Calculated properties

crystal  symmetry  theory  remark  result
TlInCl3  R3  DFT (PBEsol)  -  conduction-band effective mass 0.49 m_e
Mg4RhNi  P4/mmm  HSE06 hybrid DFT  doubtful  density of states within about 0.2 eV of the Fermi energy 0.289 states/eV per atom